Sc4Ga3Ge (Pmm2) / rev-vdW-DF2 / density of states within about 0.4 eV of the Fermi level 0.736 states/eV per atom
Ag2Cu5 (I4/mmm) / OFR2 (remark: doubtful: it includes the strain energy of another functional's geometry) / energy of formation 0.06 eV per atom
MnFe2Ni5 (C2/m) / r2SCAN meta-GGA / density of states within about 0.4 eV of the Fermi level 0.572 states/eV per atom / spin polarisation near the Fermi level -47.47 % / largest spin moment on one atom 3.664 μB
BaSrCuGe(11-20) slab (R3m), d_slab = 8.6 Å / EV93 / work function 2.30 eV
SrScAs(100) slab (I4/mmm), d_slab = 6.6 Å / r2SCAN+SOC / density of states within about 0.2 eV of the Fermi level 0.878 states/eV per atom
In5Al3As8 (Cm), neutral As vacancy (site 3 of 8), 32-atom cell, from the pure elements / r2SCAN meta-GGA / defect formation energy 2.49 eV
hexagonal antiperovskite NaBa3N, neutral B at an interstitial site (B(i)), supercell of 30 atoms / r2SCAN meta-GGA / largest shift of a host atom 1.076 Å
PbN3Br (P21/m) / HSE06 hybrid DFT / calculated band gap 3.91 eV
LiCu2TaSe4 (P-42m) / WC / energy of formation -0.57 eV per atom
Hf3Sb (P1) / r2SCAN meta-GGA / lattice constant a 5.664 Å / lattice constant b 8.412 Å / lattice constant c 8.413 Å
Hf2MoRu (P4/mmm) / r2SCAN meta-GGA / lattice constant a 3.249 Å / lattice constant c 6.618 Å
In4Ga4N7As (Pm), Cd substituting for Ga (site 2 of 4), 25% Cd / BEEF-vdW / density of states within about 0.4 eV of the Fermi level 0.110 states/eV per atom
Ga4AlAsSb4 (Imm2) / HSE06 hybrid DFT / calculated widest gap near the Fermi level 0.923 eV / calculated gap between filled and empty levels 0.923 eV
Sr3CoC3N3 (P63/m) / DFT (PBEsol) / calculated band gap 1.02 eV
BaAu2SnSe3S (P1) / mBJ / hole mass (harmonic mean over directions) 0.694 m_e
CaTiN2 (Pmmn), (100) surface, 7.2 Å film / HISS / electron affinity 1.38 eV
HfTi3Mn2 (P4/mmm) / HISS / volume 15.4 Å³ per atom
Ni3Ge2 (R-3m) / DFT (PBEsol) / volume 12.8 Å³ per atom
Cs2GeAs2 (Ibam) / HSE06 hybrid DFT / calculated widest gap near the Fermi level 1.615 eV / calculated gap between filled and empty levels 1.615 eV
Sr2Cu4Ga3Sn (P-4m2), neutral Cu vacancy (V(Cu)) (site 1 of 3), supercell of 30 atoms / r2SCAN meta-GGA / mean outward shift of the defect site's first shell of neighbours -0.096 Å / largest shift of a host atom 0.171 Å
ScRhPtSn (I-4m2), substitutional Co on the Rh site (Co(Rh)), 1 in every 8 substituted / DFT (PBEsol) / substitution energy 1.12 eV
B2 nickel monoaluminide (Pm-3m), substitutional Sc on the Ni site (Sc(Ni)), 1 in every 16 substituted / HSE06 hybrid DFT / substitution energy 2.47 eV
La2TiRh4Si3 (C222), Pb substituting for Si (4-fold site), 1 in 9 / r2SCAN+SOC (remark: doubtful: it includes the strain energy of another functional's geometry) / substitution energy 1.43 eV
CaNiAsN(100) slab (P4/nmm), d_slab = 5.5 Å / BEEF-vdW (remark: doubtful: it includes the strain energy of another functional's geometry) / surface energy 1.09 J/m²